HSE06 gives Zn2SnGeAsSb3 [P1] a computed band gap of 0.4 eV.
PET-OMat-S+D3(BJ) (machine-learned potential) predicts that Pb at the Te position (Pb(Te)) in h-GaTe (1 in 16) has a substitution energy E_sub of 2.0 eV.
LDA predicts that Pt substituting for Pd in PdAu7 [Fm-3m] (1 in 4) (remark: doubtful: it includes the strain energy of another functional's geometry) has a substitution energy E_sub of 0.4 eV.
BEEF-vdW gives P substituting for C (site 1 of 4) in Si7C4Ge3 [P1] (1 in 8) (remark: doubtful: it includes the strain energy of another functional's geometry) a substitution energy E_sub of 0.5 eV.
GGA-PBEsol predicts that a neutral vacant N site (Va(N)) (site 4 of 6) in chromium hafnium titanium nitride (Cr₃HfTi₂N₆) [P3m1, trigonal] (48-atom cell, from the pure elements) has a defect formation energy of 2.1 eV.
HSE06 gives As1 Au5 Ba2 Sb2 [P4̄m2, tetragonal] (remark: doubtful: it includes the strain energy of another functional's geometry) a mixing energy relative to Ba₂Au₅As₃ and Ba₂Au₅Sb₃ in the P4̄m2 structure of -33.49 meV/atom.
MVS predicts that Ge at the Ga position (Ge(Ga)) (next to 2 As and 2 Sb) in Al2 As1 Ga2 Sb3 [Pmm2, orthorhombic] (1 in 8) has a computed largest gap near E_F of 0.735 eV and a computed E_LUMO − E_HOMO of 0.000 eV.
r2SCAN+SOC predicts that the I4 Se1 Tl2 (101) surface [I4/mmm, tetragonal] (5.9 Å film) (remark: doubtful: it includes the strain energy of another functional's geometry) has a surface formation energy of 0.1 J m⁻².